{"formula": "tetragonal Ag2PtY", "sg": "I4/mmm, no. 139", "xc": "r²SCAN+D3(BJ)-ATM+SOC", "density of states within about 0.4 eV of the Fermi level [states/eV per atom]": 0.293}
{"formula": "monoclinic La3NPBi", "sg": "P2_1/m, no. 11", "xc": "PET-OMat-S (machine-learned potential)", "lowest optical phonon at the zone centre (negative if imaginary) [cm⁻¹]": 44.72}